Calculated properties

Within r2SCAN with HSE06 band edges, a La antisite on the Sb site in LaO9Sb3 in Cmcm, No. 63 (Wyckoff position 4a (0, 0, 0)) (remark: further charges may be stable) is found to have an emission FWHM at 300 K for electron capture in charge state -1 of 0.67 eV.